First-principles data

B2 RhGa by GGA-PBEsol => bulk modulus 212 GPa
hexagonal MgAl2P2 in P63/mmc, no. 194, on the lattice of MgIn2P2 by r2SCAN+rVV10 (remark: doubtful: the gap is so narrow that the bands may be crossed or inverted) => calculated smallest direct gap 1.720 eV
TiV2CrC4 in R3m, on the lattice of ZrV2CrC4 by r²SCAN => magnetic moment 0.27 μB/atom
MgZnSSe in R3m, -1% biaxial strain in the (10-10) plane by GGA-PBEsol => volume 22.3 Å³/atom
MoC in P63/mmc by GGA-PBEsol => elastic Debye temperature 782.3 K [experimental value: MoC (phase not stated): Debye temperature 620 K]
tetragonal Cs2N3I in P4/mbm, no. 127 by GGA-PBEsol (remark: doubtful) => hole mass (harmonic mean over directions) 1.377 m_e
rhombohedral NaLaZr2O6 in R3, no. 146 by HSE => calculated smallest direct gap 5.679 eV
rhombohedral CdHg3MgTe5 in R3m, no. 160, at 6 GPa by GGA-PBEsol => volume 30.6 Å³/atom
tetragonal TiSiO4 in I41/a, no. 88, +1.5% uniaxial strain along [110] by MACE-MPA-0 (machine-learned potential) => energy relative to the unstrained cell 1.667 meV/atom, uniaxial stress, positive in tension 3.940 GPa
MnFeCo2Pb2 in Pmc21 by LDA => magnetic moment 1.28 μB/atom
tetragonal Ti3VCo4 in P4/mmm, no. 123 by GGA-PBEsol => magnetic moment 0.52 μB/atom
monoclinic La8Pt2Se2TeS3 in C2/m, no. 12, -2.25% biaxial strain in the (100) plane by r²SCAN => calculated band gap 0.00 eV
rhombohedral SrCoCuZn in R3m, no. 160, on the lattice of SrPdCuZn by PBEsol+DMFT => calculated band gap 0.00 eV
trigonal Cu4Ag3Sn3 in P3m1, no. 156, on the lattice of Cu4In3Sn3 by r²SCAN (remark: doubtful) => density of states within about 0.2 eV of the Fermi level 0.365 states/eV per atom
monoclinic PbSn4Se5 in C2/m, no. 12 by SevenNet-l3i5 (machine-learned potential) => shear modulus (Hill average) 21.17 GPa, Young's modulus (Hill average) 55.10 GPa, Poisson's ratio (Hill average) 0.301, longitudinal speed of sound in a polycrystal 3.431 km/s, transverse speed of sound in a polycrystal 1.829 km/s, elastic Debye temperature 199.7 K
trigonal NaLiNb2Se4 in P-3m1, no. 164 by mBEEF => electron effective mass 0.60 m_e
tetragonal Pt4CoNi in P4/nmm, no. 129, +4.5% shear strain between [110] and [001] by PET-OMat-S (machine-learned potential) => energy relative to the unstrained cell 8.774 meV/atom, shear stress 4.450 GPa
tetragonal HfRhIn5 in P4/mmm, no. 123 by r²SCAN => lattice constant a 4.570 Å, lattice constant c 7.231 Å, density 9.407 g/cm³, mean distance to the nearest neighbour 2.842 Å, shortest distance from Rh to its first shell of neighbours 2.733 Å, longest distance from Rh to its first shell of neighbours 2.733 Å
monoclinic TiPt2S2Se4 in Cm, no. 8, +3% shear strain between [100] and [010] by rev-vdW-DF2 => calculated band gap 0.15 eV
tetragonal Ca3Al2O6 in I4/mmm, no. 139 by MACE-MPA-0+D3(BJ) (machine-learned potential) => shear modulus (Hill average) 83.40 GPa, Young's modulus (Hill average) 210.1 GPa, elastic constant C11 226.6 GPa, elastic constant C12 159.3 GPa, elastic constant C13 65.45 GPa, elastic constant C33 280.8 GPa [experimental value: Ca3Al2O6 (Pa-3): Young's modulus 145 GPa]
tetragonal Sr4Cr2C in I41/amd, no. 141 by r²SCAN (remark: not the ground state) => density of states within about 0.4 eV of the Fermi level 0.767 states/eV per atom, spin polarisation near the Fermi level 0.18 %, largest spin moment on one atom 4.345 μB
Al2Ga3N3As2 in C2, +3% biaxial strain in the (001) plane by HSE => calculated smallest direct gap 1.834 eV, hole mass (harmonic mean over directions) 0.406 m_e, energy relative to the unstrained cell 17.70 meV/atom, mean in-plane stress, positive in tension 6.318 GPa
Bi4S2TeSeCl4 in Cm by rev-vdW-DF2 => electron effective mass 0.55 m_e
tetragonal C12H36Br2P4Tc in I-42m, no. 121, at 2 GPa by rev-vdW-DF2 => magnetic moment 0.02 μB/atom
monoclinic Ge2S2SeTe in Cm, no. 8 by r2SCAN+rVV10 => mean distance from the Ge site to its 6 nearest neighbours 2.569 Å
trigonal ZrSnS2Te2 in P-3m1, no. 164 by r2SCAN+D3(BJ) => reflectance at 589 nm 20.68 %, refractive index at 589 nm 2.311, extinction coefficient at 589 nm 0.831, refractive index at 193 nm 1.961, extinction coefficient at 193 nm 2.066
hexagonal Ni6ZnCd in P-6m2, no. 187 by PET-OMat-S (machine-learned potential) => formation energy 0.03 eV/atom
rhombohedral In3Al2P3As2 in R3m, no. 160 by GGA-PBEsol => hole mass (harmonic mean over directions) 0.168 m_e
triclinic C12H7NO3 in P-1, no. 2 by optB88-vdW => calculated band gap 2.05 eV
tetragonal V6WRu in P4/mmm, no. 123 by HSE => calculated band gap 0.00 eV
monoclinic HfZrW2C4 in P2/m, no. 10 by r²SCAN => lattice constant a 5.505 Å, lattice constant b 3.175 Å, lattice constant c 5.519 Å, density 12.51 g/cm³, mean distance to the nearest neighbour 2.223 Å, β of the conventional cell 109.4 °
Sb2Se3 in R-3c by PET-OMAD-S (machine-learned potential) => formation energy -0.18 eV/atom [experimental value: Sb2Se3 (Pnma): formation enthalpy -127.7 kJ/mol (298 K)]